Simulation summary

We ran r2SCAN+rVV10 on the ligand transfer F* + AlH(CH3)2 → H* + AlF(CH3)2, which hands H to a top Si atom (originally bonded to 3 O and 1 F) on α-cristobalite SiO2(101) with 4.9 F per nm² (1.63 nm² cell) and found that its length of the new H-Si bond in the product is 1.46 Å.